Crystal; Symmetry; Case; Method; Result
La3ZrPd12; P4/mmm; (113) surface; r2SCAN; surface energy 1.4 J/m2
Hf8Ni4N; Imma; (110) surface, no spin; r2SCAN; surface energy 2.3 J/m2
triclinic C₃H₈ON₂F; #1; -; HSE06+D3; "calculated least direct gap 6.80 eV; density 1.48 g/cm³; energy above competing phases 108 meV/atom"
cubic Ag₃TiTe₄; #215; -; Meep, on r2SCAN+rVV10; "wire grid's extinction ratio at 365 nm 16.6 dB; wire grid's transmittance at 365 nm 69 %"